Computed values

Crystal, Case, Method, Remark, "Interfacial Zn–Ta contact density (Zn in the film, Ta in the electrode) [per nm²]", Smallest interatomic separation between film-side Zn and electrode-side Ta [Å], Mean interfacial bond length between film Zn and electrode Ta [Å], "Interfacial Mg–Ta contact density (Mg in the film, Ta in the electrode) [per nm²]", Smallest interatomic separation between film-side Mg and electrode-side Ta [Å], Mean interfacial bond length between film Mg and electrode Ta [Å]
short-circuited TaC(111)/wz-Zn0.67Mg0.33O(0001)/TaC(111) heterostructure with each electrode terminated by its Ta plane, "8 cation planes thick, ordered alloy with zigzag chains of the rarer cation, rock-salt TaC strained to fit the film, single domain, at the interface that the polarization points toward", r2SCAN+rVV10, not checked against measurements; an interface reacted, 22.0, 2.84, 2.84, 11.0, 3.12, 3.13